First-principles data

Compound	Symmetry	Case	Functional	Remark	Surface energy [J m-2]
(001) rock salt HfN surface	-	9.1 Å film	DFT (PBE)	-	1.52
(001) PdSn₄ surface	Ccce	9.6 Å film	r2SCAN meta-GGA	doubtful: it includes the strain energy of another functional's geometry	0.66
(100) Mo₂CoS₄ surface	C2/m	5.5 Å film	PET-OMat-S (machine-learned potential)	-	2.29
orthorhombic PtSi	Pnma	(010) surface, 3.6 Å film	DFT (PBEsol)	-	1.39
(112̄0) CuInSSe surface	R3m	6.0 Å film	DFT (PBE)	-	0.30
(010) NiAl₃ surface	C2/m	4.2 Å film	EAM (force field)	-	1.32
CoNiGeSi	Pmc21	(010) surface, 11.8 Å film	DFT (PBE)	-	1.91
HfTi2N3	P-3m1	(10-10) surface, 10.6 Å film	DFT (PBEsol)	-	2.88
(101̄0) NiAs-type MgTe surface	-	7.2 Å film	DFT (PBEsol)	-	0.47
CdPbSeTe	P3m1	(11-20) surface, 6.9 Å film	DFT (PBE)	-	0.16
MoB	I41/amd	(110) surface, 4.4 Å film	DFT (PBE)	-	2.66
(010) Cd₃ZnO₄ surface	C2/m	6.6 Å film	DFT (PBE)	-	1.03
(010) AgCuAl surface	Imm2	6.3 Å film	DFT (PBE)	doubtful: it includes the strain energy of another functional's geometry	1.43
(112̄0) LiGaTe₂ surface	R3m	11.0 Å film	SevenNet-l3i5 (machine-learned potential)	-	0.14
(110) TiNbRu₂ surface	Fm3̄m	4.4 Å film	PET-OMat-S (machine-learned potential)	-	2.04
(100) BaNi₂PAs surface	I4mm	5.9 Å film	DFT-LDA	doubtful: it includes the strain energy of another functional's geometry	1.22